Simulation summary

compound & system & functional & remark & result \\
\hline
W(110) with 0.9 O per nm² on its terrace & etch step *WO2 + *O → WO3(g) (the W is an adatom, and takes O from the terrace), 1.13 nm² cell & RPBE//r2SCAN+rVV10 & not checked against measurements; a higher saddle may lie on the way & activation energy 1.24 eV; reverse activation energy from the adsorbed products 0.19 eV; overall activation barrier including product desorption (maximum energy increase from any state to a subsequent one) 5.28 eV \\
InGaZnO₄ in the amorphous state & O atom (bonded to 3 Ga at 1.84 to 1.96 Å), quenched sample no. 7, free of defects & r2SCAN with semicore states & such values missed their lab check; a learned potential made the glass & C_Q(¹⁷O) 4.84 MHz \\
La-doped polar orthorhombic Hf₀.₇₅Zr₀.₂₅O₂ (Pca2₁) with La on 12.5% of cation sites and charge-compensating vacancies on 3.12% of O sites & fully relaxed (zero stress), one Hf₂₁Zr₇La₄O₆₂ SQS realization, single ferroelectric domain, Voigt axes 1 ∥ long lattice vector and 3 ∥ P counted from fluorite & PBEsol & not checked against measurements; uncertain, as one strain is very soft & piezoelectric tensor component d31 -2.5 pm/V; piezoelectric tensor component d32 -4.1 pm/V; piezoelectric tensor component d15 1.7 pm/V; piezoelectric tensor component d24 8.1 pm/V \\
amorphous In-Ga mixed oxide with a molar In-to-Ga ratio of 1:5 & Ga atom (neighbours O at 1.87, 1.87, 1.88 and 1.96 Å; nearest metal Ga at 2.92 Å; 3.53 Å from the defect) at an O vacancy holding one H (charge 0; as H on metal; the missing O was bonded to 3 Ga; nearest metals Ga at 1.7 Å, Ga at 1.8 Å, Ga at 2.2 Å, Ga at 3.4 Å and Ga at 3.5 Å) & HSE06 on r2SCAN geometries & a learned potential made the glass; it may ionize in a larger cell; this form is never the stable one in HSE06 & s-projected atomic spin population (PAW sphere) 0.033 electrons; p component of the local spin magnetization in the PAW sphere 0.033 electrons; atomic d spin population ρd within the PAW radius 0.011 electrons \\
Si-terminated hexagonal MoSi₂(101̄1) with adsorbed CH₃NCH₂ & - & detailed balance with unit sticking on rev-vdW-DF2 & this method missed its lab check on binding energies & desorption rate constant at 200 °C, log10(k/s⁻¹) -1.7; desorption rate constant at 300 °C, log10(k/s⁻¹) 1.8; desorption rate constant at 400 °C, log10(k/s⁻¹) 4.2 \\
Pca2_1 Hf₀.₅Zr₀.₅O₂ (011) slab in vacuum (4 cation layers) & polar c axis, layer-by-layer Hf/Zr ordering, coverage of 3 H₂O on each face with 1 H⁺ relocated from the positive to the negative face, both per 37 Å² & LDA on r2SCAN+rVV10 geometries & not checked against measurements; sensitive to the arrangement of H & ΔE_vac (P+ surface minus P− surface) 0.74 eV \\
N on O's site with added H near the interface of amorphous HfO2 on amorphous InGaZn4O7 & 2.7 Å into the amorphous InGaZn4O7 from interface 1 & HSE06 & one site in one model; a metastable level; the passivant doesn't stay bonded at the defect; includes a wider rearrangement of the stack; its depth differs with its charge; this method missed its lab check & (+2/+1) charge transition level above the VBM of amorphous InGaZn₄O₇ 1.20 eV \\
gaseous SnCp2 & name: bis(cyclopentadienyl)tin & ωB97X-D3(BJ) & - & q_Hirshfeld(Sn) 0.39 e; net Hirshfeld charge per cyclopentadienyl (Cp) ligand -0.20 e \\
clean rutile SnO₂(110) surface & ligand transfer O* + Hhfac → O-H* + hfac*, which hands hfac to a top Sn atom (originally bonded to 5 O), A = 1.29 nm² per surface cell & transition-state theory on rev-vdW-DF2//r2SCAN+rVV10 & not checked against measurements; a lower path may exist; sensitive to the slab's thickness & log10 of the rate constant (s⁻¹) from the adsorbed state at 150 °C 10.7; log10 of the rate constant (s⁻¹) from the adsorbed state at 250 °C 11.2; log10 of the rate constant (s⁻¹) from the adsorbed state at 350 °C 11.5 \\
Mo(110), with half a layer of O in threefold hollows (2×1) & F atom (in C5HF6O2; bonded to C; one of 6 alike) of reacted hexafluoroacetylacetone (enol) (split into C5HF6O2 (on Mo) and H (on O)), coverage 0.89 per nm² & r2SCAN ΔSCF on r2SCAN+rVV10 geometries & not checked against measurements; other products may be lower & core-level F 1s binding-energy shift (relative to F bonded to C in gaseous Hhfac, 1.32 Å from its heavy neighbour, after adding the adsorbate-free surface's work function) -2.37 eV; initial-state part of the F 1s shift (relative to F bonded to C in gaseous Hhfac, 1.32 Å from its heavy neighbour, after adding the adsorbate-free surface's work function) -0.08 eV; final-state (screening) part of the F 1s shift (relative to F bonded to C in gaseous Hhfac, 1.32 Å from its heavy neighbour, after adding the adsorbate-free surface's work function) -2.29 eV \\
the aqueous cleavage of the Ge-S bond of Ge(OH)3-SGeH3 (a cluster model of sulfur-passivated germanium) by HF2⁻ & 3 further explicit waters, etchant at 1 mol/L, associative path & ωB97M-V/C-PCM//B3LYP-D4 & this method missed its lab check & Gibbs free energy of the reactant complex relative to the separated reactants at 25 °C 3.9 kJ mol⁻¹; free energy of the Ge–F bond-forming transition state TS1 relative to the isolated reactants at 25 °C 34.3 kJ mol⁻¹; Gibbs free energy change for forming the intermediate adduct from the separated reactants at 25 °C 14.1 kJ mol⁻¹; G_rel(TS2) at 25 °C (Ge–S bond rupture, isolated reactants = 0) 49.8 kJ mol⁻¹; Gibbs energy ΔG of the post-reactive complex relative to the reactants at infinite separation (25 °C) 2.2 kJ mol⁻¹ \\
hydroxylated α-cristobalite SiO₂(101) with 4.9 single silanols per nm² & reaction O-H* + AlMe2(OiPr) → O-AlMe(OiPr)* + CH4 (first ligand exchange), lateral cell area of 1.63 nm² & ωB97M-V//r2SCAN+rVV10 & r2SCAN+rVV10 missed its lab check on barriers & activation energy with respect to the adsorbed reactant 0.68 eV; ETS relative to separated reactants -0.90 eV; reverse activation energy from the adsorbed products 2.40 eV \\
reaction Rh(acac)(cod)* → Rh(CH3C(O)CHC(CH2)O)(cod)* + H* on Rh(211) & acac: acetylacetonate, cod: 1,5-cyclooctadiene & harmonic transition-state theory on r2SCAN+rVV10//rev-vdW-DF2 & the same calculation in rev-vdW-DF2 missed its lab check on barriers; the slab's lower magnetic state isn't used & log10 k_fwd (s⁻¹) at 200 °C 9.1; log10 k_fwd (s⁻¹) at 300 °C 9.7; log10 k_fwd (s⁻¹) at 400 °C 10.1; log₁₀(k_−1/s⁻¹), reverse step, per site with θ = 1 for each reacting adsorbate, T = 300 °C -2.5; log10 of the reaction probability per gas-surface collision at 300 °C 0.0 \\
Al₀.₇₅Sc₀.₂₅N (wurtzite), Ca content 8.33% and Ti content 8.33% of cation sites & zero stress, one Al₂₈Sc₁₂Ti₄Ca₄N₄₈ special quasirandom structure (SQS), single-domain & LDA & the same calculation in r2SCAN+rVV10 missed its lab check & piezoelectric tensor component d33 32.8 pm/V; piezoelectric tensor component d31 -11.9 pm/V; piezoelectric tensor component d15 -2.9 pm/V; piezoelectric strain coefficient d33,f of a laterally clamped film, along c 15.01 pm/V \\
amorphous Ga-Zn oxide (Ga:Zn = 5:1) & O atom (bonded to 3 Ga; 3.45 Å from the defect) at interstitial H (charge -1; as a hydroxyl; nearest metals Ga at 2.6 Å, Zn at 2.7 Å, Ga at 3.1 Å, Ga at 3.2 Å and Ga at 3.3 Å) & r2SCAN & such values missed their lab check; a learned potential made the glass; metals trap two of the electrons, and in HSE06 such forms are almost never as stable as charge +1; includes a lasting rearrangement of the glass & C_Q(¹⁷O) 5.53 MHz; electric-field-gradient (EFG) asymmetry η 0.05 \\
the gas-phase reaction V(nPr)Cl3 → VCl3 + nPr & - & a collision-limit estimate on ωB97M-V//PBE0-D3(BJ) & not checked against measurements; unsure, as CCSD(T) disagrees & log10 of an upper bound on the high-pressure rate constant in s⁻¹ at 200 °C 2.1; log10 of an upper bound on the high-pressure rate constant in s⁻¹ at 300 °C 5.2; log10 of an upper bound on the high-pressure rate constant in s⁻¹ at 400 °C 7.3 \\